Compound  Case  Functional  Remark  Result
clean RuAl(110)  C atom (bonded to F, and to 2 Ru of the surface) of intact adsorbed CF, areal coverage of 1.00 per square nanometer  r2SCAN+rVV10  at best metastable, as a reacted form is lower  d(C–F) 1.33 Å; length of the C-Ru bond to the substrate 1.92 Å; height above the topmost non-hydrogen atom of the adsorbate-free surface 1.3 Å
Ir(111), with a quarter layer of O in fcc hollows (2×2)  C atom (in C4F5; bonded to F and 2 C, and to Ir of the surface; one of 2 alike) of reacted hexafluorobutadiene (split into F (on Ir) and C4F5 (on Ir and O)), coverage 0.98 per nm²  r2SCAN+rVV10  other products may be lower  d(C–F) 1.36 Å; min. C-C bond distance 1.52 Å; longest C–C bond 1.55 Å; length of the C-Ir bond to the substrate 2.16 Å; height above the topmost non-hydrogen atom of the adsorbate-free surface 0.8 Å
gaseous hexafluorobutadiene (C4F6)  C atom (bonded to 2 F and C; one of 2 alike), isolated molecule  r2SCAN+rVV10  -  d(C–F) 1.31 Å; carbon–carbon bond length 1.33 Å
bare NiSi(010), in the setting Pnma, whose b is the shortest axis  C atom (bonded to 2 F and C, and to Si of the surface; one of 2 alike) of intact adsorbed hexafluorobutadiene, coverage 0.89 per nm²  r2SCAN+rVV10  the thin slab distorts; the surface is metastable, as it has a lower form; at best metastable, as a reacted form is lower  d(C–F) 1.38 Å; carbon–carbon bond length 1.51 Å; length of the C-Si bond to the substrate 1.98 Å; height above the topmost non-hydrogen atom of the adsorbate-free surface 2.0 Å